Simulation summary

ordered Co$_2$Ga$_{0.5}$Al$_{0.5}$Sn (space group Pmmm, No. 47); GGA-PBEsol (remark: without LO-TO splitting); highest-frequency Γ mode without LO–TO splitting: 296 cm⁻¹
SnCGeSi$_5$ (space group Pmm2, No. 25), [001], [010] shear strain component = +2.25%; GGA-PBEsol (remark: without LO-TO splitting); highest-frequency Γ mode without LO–TO splitting: 669 cm⁻¹
Zn2SnSiSbP3 (space group P1); GGA-PBEsol (remark: without LO-TO splitting); highest-frequency Γ mode without LO–TO splitting: 446 cm⁻¹
Mg3MoO6 (space group R3); r²SCAN (remark: without LO-TO splitting); highest-frequency Γ mode without LO–TO splitting: 791 cm⁻¹
CuAgSO$_4$ (space group I$\bar{4}$, No. 82); MACE-MPA-0 (machine-learned potential) (remark: without LO-TO splitting); highest-frequency Γ mode without LO–TO splitting: 973 cm⁻¹
MgLa$_3$Y$_2$ (space group P4/mmm, No. 123), +1.5% [110] uniaxial strain, lateral dimensions fixed; r²SCAN (remark: doubtful: it relaxed to a cell whose proportions differ from the given one's by over 8%; without LO-TO splitting); highest-frequency Γ mode without LO–TO splitting: 205 cm⁻¹
Cu$_2$MgSiS$_3$Te (space group Cm, No. 8); PET-OMat-S (machine-learned potential) (remark: without LO-TO splitting); highest-frequency Γ mode without LO–TO splitting: 464 cm⁻¹
Rh$_2$CuAl (space group P4/mmm, No. 123); HSEsol (remark: doubtful: differences from other cells or methods may come from unequal k-meshes, smearings or other settings; without LO-TO splitting); highest-frequency Γ mode without LO–TO splitting: 316 cm⁻¹
Sn$_3$S$_2$Se$_4$ (space group P$\bar{3}$m1, No. 164), (0001)-plane biaxial strain: +4.5%; rVV10 (remark: doubtful: it relaxed to a cell whose proportions differ from the given one's by over 8%; without LO-TO splitting); highest-frequency Γ mode without LO–TO splitting: 257 cm⁻¹
CaNi$_3$Al$_2$ (space group P6/mmm, No. 191), under 4 GPa pressure; GGA-PBEsol (remark: without LO-TO splitting); highest-frequency Γ mode without LO–TO splitting: 417 cm⁻¹
ordered Al$_{0.5}$In$_{0.5}$GaNAs (space group Pm, No. 6); r²SCAN (remark: without LO-TO splitting); highest-frequency Γ mode without LO–TO splitting: 596 cm⁻¹
Sc$_2$ZnIn (space group P4/mmm, No. 123), [100], [001] shear strain component = +4.5%; SevenNet-l3i5 (machine-learned potential) (remark: without LO-TO splitting); highest-frequency Γ mode without LO–TO splitting: 172 cm⁻¹
Mg$_6$Ga$_3$Si$_2$Ge (space group C2, No. 5), -2.4% biaxial strain in (001), no Poisson relaxation; GGA-PBEsol (remark: without LO-TO splitting); highest-frequency Γ mode without LO–TO splitting: 360 cm⁻¹
SrNaN (space group I4mm, No. 107); PET-OMAD-S+D3(BJ) (machine-learned potential) (remark: without LO-TO splitting); highest-frequency Γ mode without LO–TO splitting: 349 cm⁻¹
Nb2ZnC (space group P63/mmc); PET-OMat-S (machine-learned potential) (remark: without LO-TO splitting); highest-frequency Γ mode without LO–TO splitting: 639 cm⁻¹
SrCaBr2 (space group R-3m); r²SCAN (remark: without LO-TO splitting); highest-frequency Γ mode without LO–TO splitting: 153 cm⁻¹